DFT results

interstitial H near the interface of pseudomorphic Al0.5Ga0.5N on GaN(0001), 5.3 Å into the GaN from interface 1, the Ga face, (0001), of GaN against Al0.5Ga0.5N, bonded to 1 N at charge +1, bonded to 3 Ga at charge -1; HSE06 (remark: one site in one model); d(H–Ga), shortest bond of the H atom, q = -1: 1.832 angstrom